DFT results

Compound & Space group & System & Theory & Remark & Reciprocal of the direction-averaged inverse hole effective mass [m₀] \\
\hline
tetragonal Cs$_{2}$SnBrClI$_{4}$ & I4mm & - & DFT-r2SCAN & doubtful & 0.831 \\
monoclinic Pb$_{6}$SeS$_{5}$ & C2/m & (010) plane strained biaxially by +0.75% & DFT-PBE & doubtful & 0.150 \\
trigonal Ga$_{2}$AlN$_{3}$ & P3m1 & - & WC & - & 0.445 \\
monoclinic La$_{2}$GeSiO$_{7}$ & Cm & same cell size and shape as In$_{2}$GeSiO$_{7}$ & r²SCAN+D3(BJ)-ATM & doubtful & 2.450 \\